HSE06 hybrid DFT run on lithium iron oxide (Li4Fe6O11) (C2, monoclinic) finished: enthalpy of formation = -1.86 eV per atom